First-principles data

According to HSE06-D3(BJ)//r2SCAN+rVV10, the reaction Zr* + F* + iPrOH(g) → Zr(OiPr)* + HF(g) at a top Zr atom (originally bonded to 6 F; already out on the surface, 6.4 Å from its lattice site) on fluorinated monoclinic ZrO2(-111) surface at a F coverage of 18.0 nm⁻² (1.33 nm² cell of a rebuilt version of the surface) (remark: not checked against measurements; includes a rearrangement of the surface; the surface has many rebuilt forms, and lower ones may exist; the surface is metastable, as it has a lower form) has a ΔE of ligand uptake of 0.20 eV.

According to r2SCAN+rVV10, the reaction Zr(OCH3)2* + F* + CH3OH(g) → Zr(OCH3)3* + HF(g) at the added Zr atom (originally bonded to 6 F) on β-ZrF4(100) with one additional formula unit of ZrF4 (1.54 nm² slab cell) (remark: not checked against measurements) has a ΔE of ligand uptake of 0.09 eV.

According to HSE06-D3(BJ)//r2SCAN+rVV10, the reaction Ga(acac)* + F* + Hacac(g) → Ga(acac)2* + HF(g) at a top Ga atom (originally bonded to 6 F) on six-coordinated surface site of GaF3(01-12) (2.01 nm² slab cell) (remark: not checked against measurements; a state may be metastable) has a ΔE of ligand uptake of -0.24 eV.

According to HSE06-D3(BJ)//r2SCAN+rVV10, the reaction Hf* + pyridine(g) → Hf(py)* (py = pyridine) at a top Hf atom (originally bonded to 6 F) on non-crystalline HfOF2 (1.39 nm² slab cell) (remark: not checked against measurements; a state may be metastable; one site of one small amorphous model) has a ΔE of ligand uptake of -1.35 eV.